Computed values

aminated monoclinic HfO2(001), with 3.8 bridging NH2 and 3.8 bridging OH per nm², recoil ejection of OH from the surface, single 8.422 eV recoil event, entire OH fragment knocked perpendicularly away from the surface, initially held by 2 O–Hf bonds with its O atom 1.69 Å lower than the highest atom, lateral cell area 1.06 nm², 0 K by r2SCAN molecular dynamics => perpendicular kinetic energy E_⊥ of OH at 51.53 fs 1.91 eV, perpendicular kinetic energy E_⊥ of OH at 63.35 fs 1.63 eV, perpendicular kinetic energy E_⊥ of OH at 75.2 fs 1.46 eV